VBaO2H (P4/mmm) by BLYP => volume 13.3 Å³/atom
PtSeTe (P-3m1) by optB88-vdW => volume 24.2 Å³/atom